According to HISS, Sr on the Hf site in monoclinic HfO2 (space group P21/c) (total spin moment of 1 μB in the -1 charge state and 0 μB in the -2 charge state) (remark: one charge is never the lowest (negative U); this method missed its lab check) has an E(2-/-) - E_VBM of 1.57 eV and an E_CBM - E(2-/-) of 5.00 eV. According to r²SCAN with HSE06 band edges, interstitial Zn in cubic Y2O3 (space group Ia-3) (remark: a lower state may be missing; the host's gap may be too narrow) has an E(0/2+) - E_VBM of 4.21 eV and an E_CBM - E(0/2+) of 1.45 eV. According to r2SCAN, B at an interstitial site in zinc blende Si0.5Ge0.5 (space group F-43m) (ordered alloy, total magnetic moment 0 μB for q = +1 and 1 μB for q = 0, metastable configuration for q = 0) (remark: one charge is never the lowest (negative U); this method missed its lab check) has an E(0/+) - E_VBM of 0.77 eV and a donor ionization energy (0/+) of 0.00 eV. At the HSE06 level, Rh on the La site in hexagonal La2O3 (space group P-3m1) (remark: less sure for a partly filled d or f shell; r2SCAN misplaces the host's 4f levels; the host's gap may be too narrow) shows an E(2+/5+) - E_VBM of 0.75 eV, an E_CBM - E(2+/5+) of 4.52 eV, an E(0/2+) - E_VBM of 1.32 eV, an E_CBM - E(0/2+) of 3.96 eV, an acceptor ionization energy (-/0) of 2.19 eV and an E_CBM - E(-/0) of 3.09 eV. At the HSE06 level, a single N-for-O substitution in amorphous-phase InGaZnO4 (at an O site originally bonded to Ga at 1.92 Å, Zn at 2.00 Å, Ga at 2.11 Å, In at 2.25 Å) (remark: a learned potential made the glass; not checked against measurements, and a related check on crystals missed; one site in one model) shows an E(-/+) - E_VBM of 1.41 eV. At the HSE06 level, Sb on the W site in 2H-WS2 (space group P63/mmc) (remark: a charge may not be stable; this method missed its lab check) shows an E(2-/-) - E_VBM of 1.53 eV and an E_CBM - E(2-/-) of 0.06 eV. According to HSE06 + a hydrogenic model with r²SCAN's band mass, Li at an interstitial site in 2H-WSe2 (remark: a lower state may be missing; this method missed its lab check) has an E(0/+) - E_VBM of 1.46 eV and a donor ionization energy (0/+) of 0.06 eV. According to HSE06, Cr on the Ga site in CuAu-I Ga0.5Al0.5As (ordered alloy) (remark: less sure for a partly filled d or f shell; a charge may not be stable; this method missed its lab check) has an E(2-/-) - E_VBM of 1.79 eV and an E_CBM - E(2-/-) of 0.06 eV.